Calculated properties

Task: estimate the PBE+D3(BJ) result for a two-dimensional structure of BiTeCl [P6₃mc, #186] (3 layers thick).
Answer: cleavage energy 0.39 J/m2

Task: estimate the PBE+D3(BJ) result for a two-dimensional structure of P-WCu₂S₄ (4 layers thick).
Answer: cleavage energy 0.40 J/m2